DFT results

Crystal & Symmetry & Theory & ΔE$_f$ [eV per atom] \\
\hline
SrNiZnGe2 & I-4m2 & DFT (r2SCAN) & -0.45 \\